HSE06 predicts that a Co substitutional on Mg in MgZn3Se4 (space group P-43m, #215) (alloy with ordered site occupancies) has a distance from the Co atom to its nearest neighbour, Se (charge 0) of 2.45 Å and a displacement of the Co atom from the lattice site (charge 0) of 0.00 Å.